{"compound": "amorphous HfO2 with 6.7×10¹⁴ OH/cm²", "system": "reaction O-H* + ZnEt2 → O-ZnEt* + C2H6 (ZnEt2 = diethylzinc) at a full inhibitor layer of (dimethylamino)trimethylsilane (bound by SiMe3(NMe2) + H* → SiC3H9* + C2H7N; 2.5 per nm²), less one molecule per cell,, lateral cell area 1.19 nm², under 10 Pa of gas", "method": "transition-state theory on rev-vdW-DF2//r2SCAN+rVV10", "remark": "not checked against measurements; one patch of a glass that a learned potential made; with estimated vibrations", "log10 of the net rate per site in s⁻¹, ignoring competing reactions (150 °C)": 4.1, "log10 of the net rate per site in s⁻¹, ignoring competing reactions (250 °C)": 3.4, "log10 of the net rate per site in s⁻¹, ignoring competing reactions (350 °C)": 2.8}